With HSE06, we obtain for an O vacancy with added 2 F near the interface of amorphous HfO2 on amorphous Al2O3 (0.1 Å into the amorphous Al2O3 from interface 1) (remark: one site in one model; its depth differs with its charge; this method missed its lab check) a 17O isotropic hyperfine interaction at the main spin-bearing atom, charge state +1 of -43.5 MHz.
With HSE06, we obtain for interstitial O near the interface of amorphous ZrO2 on amorphous Al2O3 (0.9 Å into the amorphous Al2O3 from interface 1, bonded to 2 Al + 1 Zr at charge +2, bonded to 3 Al at charge -2) (remark: one site in one model; the defect moves or rebonds away from this site; this method missed its lab check) a 17O isotropic hyperfine interaction at the main spin-bearing atom, charge state +1 of -56.5 MHz.
With HSE06, we obtain for O interstitial near the amorphous Al2O3/amorphous SiO2 interface (5.5 Å inside a-Al2O3 from interface 2, coordinated by 1 O (q = +2) or 2 Al (q = -2)) (remark: one site in one model; this method missed its lab check) a 17O isotropic hyperfine interaction at the main spin-bearing atom, charge state +1 of -51.8 MHz.
Calculations on near-interface In_Hf in an a-HfO2/a-In3GaZn2O8 stack (5.6 Å deep in the a-HfO2 layer measured from interface 2, bonded to 6 O) with HSE06 (remark: one site in one model; this method missed its lab check) yield a 17O isotropic hyperfine interaction at the main spin-bearing atom, charge state 0 of -49.8 MHz.